First-principles data

r2SCAN on a learned potential's paths run on orthorhombic MnCoSi, Co interstitial migration, path: the easiest finished: diffusion energy barrier = 0.96 eV
r2SCAN+rVV10 run on scandium thiophosphate (ScPS4) (space group P-1), (011) facet, outermost layer S, subsurface S and Sc finished: outward shift δz of outer S atoms with respect to mid-slab = -0.58 angstrom
HSE06 hybrid DFT run on monoclinic hafnium oxide (space group P21/c), complex formed by substitutional In on the Hf site and substitutional Sc on the Hf site (remark: the host may rearrange around In_Hf–Sc_Hf(+1)) finished: (+1/0) defect level above the top of the valence band = 0.37 eV, (+1/0) defect level below the bottom of the conduction band = 5.32 eV
HSE06 hybrid DFT run on gahnite (zinc aluminate), Zn monovacancy finished: emission bandwidth at room temperature for electron capture by a center of charge -1 = 0.79 eV
r2SCAN with HSE06 band edges run on defect chalcopyrite HgAl2Se4 (space group I-4), Hg on Al's site, site 2b at 0 0 0.5 (remark: further charges may be stable) finished: unpaired-spin count for q = +3 = 0.00, unpaired-spin count for q = +1 = 0.00, unpaired-spin count for q = 0 = 1, unpaired-spin count for q = -1 = 0.00
r2SCAN meta-GGA run on Heusler Fe2VSi (100) surface, outermost layer VSi, subsurface 2 Fe finished: work function = 4.13 eV
r2SCAN meta-GGA run on Ga2Al3O8 (space group C2/m), (110) surface, ending in O over O and Ga finished: isotropic part of the surface stress tensor (positive for tension) = 0.2 N/m
r2SCAN with HSE06 band edges run on chalcopyrite-type zinc tin phosphide, Zn monovacancy (remark: further charges may be stable) finished: unpaired-spin count for q = +2 = 0.00, unpaired-spin count for q = +1 = 1, unpaired-spin count for q = 0 = 0.00, unpaired-spin count for q = -2 = 0.00
r2SCAN meta-GGA run on NiAs-type aluminum arsenide (10-10) surface, outermost layer As, subsurface 2 Al finished: isotropic part of the surface stress tensor (positive for tension) = -0.7 N/m
r2SCAN meta-GGA run on LaCo5P3 (space group Cmcm), (130) surface, ending in P (out of Co2P) over half a plane of La, 2 Co, 2 Co (out of Co2P) and 2 P finished: outward shift δz of outer P atoms with respect to mid-slab = -0.09 angstrom
r2SCAN+rVV10 run on C8H12Li2N2O13 (100) surface (space group P21/m), outermost layer 2 H, subsurface H2O4 finished: calculated surface band gap = 2.65 eV
r2SCAN with HSE06 band edges run on CaIr2P2 (space group P3221), substitutional S on the P site finished: (+1/-1) defect level above the top of the valence band = 0.59 eV, (+1/-1) defect level below the bottom of the conduction band = 0.13 eV